## polar orthorhombic (Pca21) HfO2 with Be on 3.12% of the cation sites and compensating vacancies on 1.56% of the O sites, (111) film at +2% biaxial strain, one quasi-random Hf31BeO63 cell, single domain, axis 1 the long one and 3 along the polarization as counted from fluorite
r2SCAN+rVV10 results
remark: not checked against measurements
elastic constant C44: 85 GPa
elastic constant C55: 59 GPa
elastic constant C66: 103 GPa